Computed values

TS for N penetration into the Al/Rh-terminated RhAl(110) surface, 1.3 N/nm², most stable subsurface site at depth ≤ 2.15 Å ↔ most stable site at depth 2.15–4.3 Å by rev-vdW-DF2 -> height of N above the clean surface's top atoms -2.75 Å, distance from N to the nearest Al 1.85 Å, distance from N to the nearest Rh 1.99 Å, Bader charge of N -1.65 e
transition-state structure for N diffusing into NiAl(100) (Al termination), 1.5 N/nm², most stable subsurface site at depth ≤ 2.15 Å ↔ most stable site at depth 2.15–4.3 Å by rev-vdW-DF2 (remark: run without spin, though it may be magnetic) -> height of N above the clean surface's top atoms -3.44 Å, distance from N to the nearest Al 1.82 Å, distance from N to the nearest Ni 1.88 Å, Bader charge of N -1.78 e
atomic N on the stepped Rh(211) surface, weakest-bound of 7 N_ads per cell (9.9 nm⁻²), lowest-energy site, the rest coadsorbed by rev-vdW-DF2 (remark: metastable, as a structure with two adatoms bonded lies lower) -> height of N above the clean surface's top atoms -0.25 Å, distance from N to the nearest Rh 1.92 Å, distance from N to the nearest other N of the layer 2.71 Å, Bader charge of N -0.71 e